Computed values

| crystal | space group | functional | remark | E_form [eV per atom] |
|---|---|---|---|---|
| Mg₃Zn₃GeO₈ | No. 12 | DFT (r2SCAN) | - | -2.19 |
| HfZrTi₂Ta₄Ge₄ | No. 38 | DFT-PBEsol | - | -0.58 |
| FeNi₅ | No. 187 | revTPSS | doubtful: it includes the strain energy of another functional's geometry | 0.01 |
| WNi₃ | No. 194 | hybrid DFT (HSE06) | - | 0.14 |
| CaAu₃SnGe | No. 187 | DFT-PBEsol | - | -0.28 |
| Cd₂Zn₅O₇ | No. 160 | r2SCAN+rVV10 | - | -1.48 |
| InAgCu₂Sn₈ | No. 139 | optB86b-vdW | doubtful: it includes the strain energy of another functional's geometry | 0.04 |
| Mg₄InGaSb₂N₈ | No. 6 | DFT-PBEsol | doubtful: two programs disagree under PBEsol | -0.41 |
| CaSr₂Sb₂ | No. 164 | hybrid DFT (HSE06) | - | -1.11 |
| CuZnGaSe₃ | No. 8 | DFT (r2SCAN) | - | -0.65 |
| Nb₃Se | No. 223 | DFT (LDA) | - | -0.27 |
| Pb3SiGe4 | R3m | PET-OMAD-S (machine-learned potential) | - | 0.22 |
| Ba₂CN₂I₂ | No. 12 | PET-OMAD-S (machine-learned potential) | - | -1.34 |
| Cd₃Zn₂Te₅ | No. 44 | DFT-PBEsol | - | -0.38 |
| InAl₄N₄Sb | No. 160 | LAK | doubtful: it includes the strain energy of another functional's geometry | -0.82 |
| Rb₂PI₅ | No. 107 | r2SCAN+D3(BJ) | doubtful: it includes the strain energy of another functional's geometry | -1.11 |